Computed values

1. TaS2 (tantalum(IV) sulfide) in R-3m: PBE+D3(BJ) density of states N(E) averaged over approximately E_F ± 0.2 eV 0.471 states/eV per atom, average v_F 5.488 10⁵ m/s
2. mitrofanovite Pt3Te4 in R-3m, +2% biaxial strain in the (0001) plane: LDA density of states N(E) averaged over approximately E_F ± 0.2 eV 0.345 states/eV per atom
3. Ag3Si2Y in P6/mmm: PBE density of states N(E) averaged over approximately E_F ± 0.2 eV 0.434 states/eV per atom
4. NiAs-type manganese(II) telluride, (0001) biaxial strain, ε = -2%: PBEsol (remark: doubtful) density of states N(E) averaged over approximately E_F ± 0.2 eV 0.198 states/eV per atom
5. TaW7 in P2/m, -2.25% uniaxial strain along [001]: WC density of states N(E) averaged over approximately E_F ± 0.2 eV 0.404 states/eV per atom
6. Ga2Ni3Sn2 in Cm, uniaxial strain ε = +2% along [100]: r²SCAN+rVV10 density of states N(E) averaged over approximately E_F ± 0.2 eV 0.451 states/eV per atom
7. BH4InS in F-43m: r2SCAN density of states N(E) averaged over approximately E_F ± 0.2 eV 0.072 states/eV per atom
8. GeNi4Si in P-6m2, pressurized to 12 GPa: r2SCAN density of states N(E) averaged over approximately E_F ± 0.2 eV 0.541 states/eV per atom
9. rock-salt scandium arsenide: PBE density of states N(E) averaged over approximately E_F ± 0.2 eV 0.135 states/eV per atom, isotropic shear modulus μ (Hill approximation) 53.72 GPa, Hill Young's modulus E_H 133.3 GPa, second-order elastic constant C11 192.1 GPa, second-order elastic constant C12 32.74 GPa, second-order elastic constant C44 41.06 GPa
10. ReSSe, isolated sheet: PBE density of states N(E) averaged over approximately E_F ± 0.2 eV 0.727 states/eV per atom
11. NNb2Si in P4/mmm: TPSS density of states N(E) averaged over approximately E_F ± 0.2 eV 0.614 states/eV per atom, average v_F 5.460 10⁵ m/s
12. rhombohedral molybdenum diboride: revPBE density of states N(E) averaged over approximately E_F ± 0.2 eV 0.309 states/eV per atom